Within r²SCAN, stishovite (silica) is found to have a formation energy of -2.9 eV/atom. Experiment gives it a formation enthalpy of -874.4 kJ/mol (stishovite, 298 K).
A 2D sheet of SeTeW was studied in GGA-PBEsol, where its lowest optical phonon at the zone centre (negative if imaginary) equals 138.5 cm⁻¹.
Within EAM (force field), AgCu2Ni [P21/m, #11] (-1% biaxial strain in the (010) plane) is found to have a volume of 13 Å³/atom.
Within GGA-PBE, AuClCuI [Pmm2, #25] is found to have a calculated band gap of 0.2 eV.
tetragonal strontium zirconate [I4/mcm, #140] (-2% uniaxial strain along [110]) was studied in GGA-PBE, where its lattice constant a equals 5.761 Å, its lattice constant c equals 8.435 Å, its density equals 5.384 g/cm³, its mean distance to the nearest neighbour equals 2.197 Å, its shortest distance from O to its first shell of neighbours equals 2.077 Å and its longest distance from O to its first shell of neighbours equals 2.115 Å. In the lab, unstrained SrZrO3 (tetragonal perovskite, I4/mcm) shows a density of 5.3 g/cm³ (1173 K, theoretical density). In the lab, unstrained SrZrO3 (tetragonal, I4/mcm) shows a = 5.85, c = 8.295 Å (high-temperature form, above 900 C).
Within SevenNet-l3i5+D3(BJ) (machine-learned potential), AlCu2InO4 [P-3m1, #164] is found to have a volume of 12 Å³/atom.
Within GGA-PBEsol, Au3Ge3In2Pd2 [P2/m, #10] is found to have a density of 11.21 g/cm³, a mean distance to the nearest neighbour of 2.657 Å, a lattice constant a of 6.421 Å, a lattice constant b of 2.898 Å, a lattice constant c of 10.07 Å and a β of the conventional cell of 98.33 °.
Within HSE06@PBE, AlGaSe3 [Cm, #8] is found to have a calculated smallest direct gap of 1.639 eV.